Computed values

r2SCAN+rVV10 with HSE06 band edges run on Pm-3m VIr3(100) on Pm-3m SrTiO3(100) (remark: this method failed a lab check: a barrier's change between two metals on one substrate) finished: electron barrier height = 0.483 eV, hole barrier height = 2.85 eV
r2SCAN+rVV10 run on Fm-3m Ag(100) on I4/mmm Ba4Sb2O(001) finished: shortest distance across the interface = 2.90 Å, interface dipole = 1.82 eV
r2SCAN+rVV10 run on cubic zinc selenide (110) with an orthorhombic indium monosulfide (010) overlayer finished: W_sep = 0.781 J m⁻², shortest distance across the interface = 2.26 Å, interface dipole = 0.996 eV
r2SCAN+rVV10 run on vertical tin diselenide/SnSb2Te4 heterostructure of monolayers (remark: unreliable, as it has next to no gap) finished: interlayer adhesion energy = 14.0 meV/Å², interlayer distance = 3.49 Å, interface dipole = 0.195 eV